Calculated properties

Within LAK on r2SCAN geometries, an O atom (bonded to 3 Ga; 3.25 Å from the defect) at an O vacancy (charge +2; the missing O was bonded to 3 Ga; nearest metals Ga at 1.8 Å, Ga at 1.9 Å, Ga at 3.3 Å, Ga at 3.5 Å and Ga at 3.6 Å) in amorphous ternary oxide containing indium and gallium in a mole ratio of 1 to 5 (remark: such values missed their lab check; a learned potential made the glass; includes a lasting rearrangement of the glass) is found to have a ¹⁷O QCC (C_Q) of 7.02 MHz. An O atom (bonded to 2 In and 1 Ga; 3.92 Å from the defect) at interstitial H (charge +1; as a hydroxyl; nearest metals In at 2.5 Å, In at 2.7 Å, In at 2.9 Å, In at 3.2 Å and In at 3.3 Å) in amorphous ternary oxide containing indium and gallium in a mole ratio of 3 to 1 was studied in HSE06 on r2SCAN geometries (remark: such values missed their lab check; a learned potential made the glass), where its ¹⁷O QCC (C_Q) equals 6.36 MHz. An O atom (bonded to 1 In, 1 Ga and 2 Zn; 2.60 Å from the defect) at interstitial H (charge +1; as a hydroxyl; nearest metals In at 2.4 Å, In at 2.4 Å, Ga at 2.4 Å, Zn at 2.6 Å and Zn at 3.2 Å) in a-InGaZnO (In:Ga:Zn = 3:1:2) was studied in LAK on r2SCAN geometries (remark: such values missed their lab check; a learned potential made the glass), where its ¹⁷O QCC (C_Q) equals -4.14 MHz. Within r2SCAN, an O atom (bonded to 2 In and 1 Ga; to 3 In and 1 Ga without the defect; 2.87 Å from the defect) at an O vacancy with one H 3.3 Å away (charge -1; as H on metal; the missing O was bonded to 1 In and 2 Ga; the metals nearest to the vacant site are In at 1.5 Å, Ga at 1.7 Å, Ga at 2.7 Å, Ga at 3.5 Å and In at 3.7 Å) in amorphous ternary oxide containing indium and gallium in a mole ratio of 1 to 1 (remark: such values missed their lab check; a learned potential made the glass; metals trap two of the electrons, and in HSE06 such forms are almost never as stable as charge +1) is found to have a ¹⁷O QCC (C_Q) of 4.21 MHz and a η (EFG) of 0.67. An O atom (bonded to 3 In; 3.17 Å from the defect) at an O vacancy with one H 2.7 Å away (charge -1; as H on metal; the missing O was bonded to 2 In and 1 Zn; the metals nearest to the vacant site are Zn at 1.7 Å, In at 1.7 Å, In at 2.3 Å, Zn at 3.2 Å and In at 3.3 Å) in amorphous InGaZnO4 of low density (5.53 g/cm³) was studied in HSE06 on r2SCAN geometries (remark: such values missed their lab check; a learned potential made the glass; metals trap two of the electrons, and in HSE06 such forms are almost never as stable as charge +1), where its ¹⁷O QCC (C_Q) equals 4.04 MHz. An O atom (bonded to 4 In; 3.47 Å from the defect) at interstitial H (charge -1; as H on metal; nearest metals In at 1.7 Å, Zn at 2.2 Å, Ga at 3.0 Å, In at 3.1 Å and In at 3.5 Å) in amorphous In-Ga-Zn oxide (In:Ga:Zn = 10:1:1) was studied in r2SCAN (remark: such values missed their lab check; a learned potential made the glass; usually not the lowest form at this charge; includes a lasting rearrangement of the glass), where its ¹⁷O QCC (C_Q) equals 2.33 MHz and its η (EFG) equals 0.78. Within HSE06 on r2SCAN geometries, an O atom (bonded to 2 In, 1 Ga and 1 Zn; 3.01 Å from the defect) at an O vacancy (charge +2; the missing O was bonded to 4 In; nearest metals In at 2.2 Å, In at 2.4 Å, In at 2.5 Å, In at 2.7 Å and In at 3.6 Å) in a-InGaZnO (In:Ga:Zn = 4:1:1) (remark: such values missed their lab check; a learned potential made the glass) is found to have a ¹⁷O QCC (C_Q) of 2.91 MHz. An O atom (bonded to 1 In and 2 Ga at 1.85 to 2.21 Å) in amorphous In-Ga-Zn oxide (In:Ga:Zn = 2:3:1) (defect-free, quenched sample 8) was studied in r2SCAN with semicore states (remark: such values missed their lab check; a learned potential made the glass), where its ¹⁷O QCC (C_Q) equals 4.03 MHz. Within r2SCAN with semicore states, an O atom (bonded to 2 Ga and 1 Zn at 1.85 to 2.00 Å) (the higher in coupling of 2 such) in amorphous ternary oxide containing gallium and zinc in a mole ratio of 2 to 1 (defect-free, melt-quenched sample 8) (remark: such values missed their lab check; a learned potential made the glass) is found to have a ¹⁷O QCC (C_Q) of 5.92 MHz. An O atom (bonded to 1 In, 1 Ga and 2 Zn at 1.98 to 2.22 Å) in a-InGaZnO (In:Ga:Zn = 1:1:4) (defect-free, melt-quenched sample 6) was studied in r2SCAN with semicore states (remark: such values missed their lab check; a learned potential made the glass), where its ¹⁷O QCC (C_Q) equals 1.66 MHz. Within HSE06 on r2SCAN geometries, an O atom (bonded to 1 In and 2 Ga; 3.04 Å from the defect) at an O vacancy holding one H (charge +1; as H on metal; the missing O was bonded to 2 In and 1 Ga; nearest metals In at 1.9 Å, In at 2.1 Å, Ga at 2.8 Å, Zn at 3.3 Å and Ga at 3.4 Å) in amorphous In-Ga-Zn oxide (In:Ga:Zn = 1:3:2) (remark: such values missed their lab check; a learned potential made the glass) is found to have a ¹⁷O QCC (C_Q) of 5.98 MHz. Within r2SCAN, an O atom (bonded to 3 In; 3.29 Å from the defect) at an O vacancy (charge 0; the missing O was bonded to 3 In; nearest metals In at 1.6 Å, In at 1.9 Å, In at 2.3 Å, In at 3.3 Å and In at 3.5 Å) in amorphous ternary oxide containing indium and gallium in a mole ratio of 2 to 1 (remark: such values missed their lab check; a learned potential made the glass; the sign means little, as η is near 1) is found to have a ¹⁷O QCC (C_Q) of -3.48 MHz and a η (EFG) of 0.97. An O atom (bonded to 3 Ga at 1.87 to 1.89 Å) in amorphous In-Ga-Zn oxide (In:Ga:Zn = 1:4:1) (defect-free, quenched sample 8) was studied in LAK on r2SCAN geometries (remark: such values missed their lab check; a learned potential made the glass), where its ¹⁷O QCC (C_Q) equals 5.69 MHz. An O atom (bonded to 2 In and 2 Zn at 2.02 to 2.20 Å) in amorphous In-Zn oxide (In:Zn = 1:2) (defect-free, quenched sample 5) was studied in r2SCAN with semicore states (remark: such values missed their lab check; a learned potential made the glass), where its ¹⁷O QCC (C_Q) equals -3.15 MHz. An O atom (bonded to 3 In and 1 Zn at 2.05 to 2.36 Å) in amorphous ternary oxide containing indium and zinc in a mole ratio of 2 to 1 (defect-free, melt-quenched sample 5) was studied in r2SCAN with semicore states (remark: such values missed their lab check; a learned potential made the glass), where its ¹⁷O QCC (C_Q) equals -2.18 MHz. Within HSE06 on r2SCAN geometries, an O atom (bonded to 1 In and 3 Zn; 2.69 Å from the defect) at an O vacancy holding one H (charge -1; as H on metal; the missing O was bonded to 2 In and 2 Zn; nearest metals Zn at 2.1 Å, In at 2.2 Å, In at 2.3 Å, Zn at 2.8 Å and Zn at 3.0 Å) in amorphous In-Zn oxide (In:Zn = 1:3) (remark: such values missed their lab check; a learned potential made the glass; it may ionize in a larger cell; metals trap two of the electrons, and in HSE06 such forms are almost never as stable as charge +1) is found to have a ¹⁷O QCC (C_Q) of -1.49 MHz.